a free-standing (101) film of 6 cation layers cut from anatase (I41/amd) TiO2, 2×1 cell, bare, doped with 1 Mg for Ti and 1 O vacancy per 39 Å² cell, dopants in the second cation layer
functional: LDA on r²SCAN+rVV10 geometries
remark: not checked against measurements
solution energy (taking up rock-salt MgO and giving off rutile TiO2): 1.562 eV per Mg
change in vacuum-level offset upon doping (face nearer the dopants minus far face): -0.33 eV